Simulation summary

crystal & space group & case & functional & shortest Cu–O bond length, q = +1 [Å] & displacement of Cu from the lattice site in charge state +1 [Å] & shortest Cu–O bond length, q = 0 [Å] & displacement of Cu from the lattice site in charge state 0 [Å] & shortest Cu–O bond length, q = -1 [Å] & displacement of Cu from the lattice site in charge state -1 [Å] \\
\hline
MgZnO2 & Pmc21 & Cu on Mg's site, an ordered alloy & HSE06 & 1.88 & 0.08 & 1.89 & 0.05 & 2.00 & 0.15 \\